{"formula": "Cl3F4OTeV", "sg": "#8", "case": "share: 20", "xc": "HSE06 with 20% exact exchange", "HSE06 gap at a Fock exchange fraction of 20% [eV]": 3.72}